Li2AgPSeS3 [Cm] by AFQMC → E_coh per atom 3.447 eV atom⁻¹
SrB2C2 [I4/mcm] by r²SCAN → reciprocal of the direction-averaged inverse hole effective mass 0.517 m₀, GH 98.40 GPa, isotropic Young's modulus in the Voigt–Reuss–Hill (VRH) scheme 237.5 GPa, C11 380.6 GPa, C12 192.9 GPa